| crystal | symmetry | theory | result |
|---|---|---|---|
| NaZn₃GaS₅ (sodium zinc gallium sulfide) | P2₁2₁2₁, #19 | r2SCAN+rVV10 | magnetization M 0.00 μB/atom |
| MgZn4Al10O20 | R3m | DFT (r2SCAN) | volumetric mass density 4.39 g/cc; energy above the convex hull of competing phases 34 meV/atom; energy of cohesion 5.80 eV/atom |